HSE06 on r2SCAN geometries predicts that an O vacancy holding one H (charge 0; as H on metal; the missing O was bonded to 2 In and 1 Ga; nearest metals Ga at 1.7 Å, In at 2.6 Å, Ga at 2.9 Å, Zn at 3.2 Å and Ga at 3.5 Å) in amorphous InGaZnO4 of low density (5.53 g/cm³) (remark: not checked against measurements; a learned potential made the glass; it may ionize in a larger cell; this form is never the stable one in HSE06) has a standard deviation σ of the entire In, Ga and H hyperfine pattern in ESR of 549.7 mT, an rms width of the whole ESR spectrum from In, Ga and H hyperfine coupling with the dominant nucleus omitted of 38.9 mT and a PR_spin (fraction of cell, ≈170 atoms) of 0.040.